Simulation summary

We ran HSE06 on ordered LaNiGe0.5Si0.5 (P-6m2, no. 187) and found that its average DOS within approximately ±0.4 eV of the Fermi level is 0.617 states/eV per atom. We ran PBEsol on GaNiZr4 (I422, no. 97) and found that its average DOS within approximately ±0.4 eV of the Fermi level is 1.116 states/eV per atom. When Sn4Cu2Ag(10-11) surface (R-3m, no. 166) (11.2 Å thick) is calculated with SOGGA (remark: doubtful), the average DOS within approximately ±0.2 eV of the Fermi level is 0.442 states/eV per atom. When a Nb dopant on a Zr site (Nb_{Zr}) in Rh5ZrSc4 (P4/mmm, no. 123) (sublattice concentration 1/4) is calculated with vdW-DF3-opt1 (remark: doubtful: it includes the strain energy of another functional's geometry), the energy of substitution is 1.2 eV. When CoRhCaP2(100) surface (I-4m2, no. 119) (7.8 Å thick) is calculated with HSE06, the average DOS within approximately ±0.2 eV of the Fermi level is 0.260 states/eV per atom, the electron spin polarization in an energy window around E_F is -2.87 % and the largest local spin magnetic moment μ_spin is 1.040 μB. When Ti3SiGe2 (P6_3/mmc, no. 194) is calculated with PBEsol, the average DOS within approximately ±0.4 eV of the Fermi level is 0.408 states/eV per atom. When Cr substituting for Mo in Y2Mo2O7 (Fd-3m) (1 in 8) is calculated with HSE12s, the net magnetic moment of the simulation cell (spin only) is 16 μB and the largest local spin magnetic moment μ_spin is 2.708 μB. We ran r²SCAN on the (100) surface of RbLiBr2 (P4/nmm) (10.0 Å film) and found that its calculated E_g^dir is 5.069 eV.